Simulation summary

r2SCAN on r2SCAN+rVV10 geometries gives a Cl atom (bonded to Cl, and to O and Hf of the surface) of intact adsorbed Cl2 on clean (001) face of HfO2 in the monoclinic phase (adsorbed at a surface density of 0.95 × 10¹⁴ per cm²) (remark: the surface is metastable, as it has a lower form; partly dissociated, with a bond stretched by over 18%; at best metastable, as a reacted form is lower; a bond of the surface opens) a ground-state QTAIM charge of Cl of 0.04 e.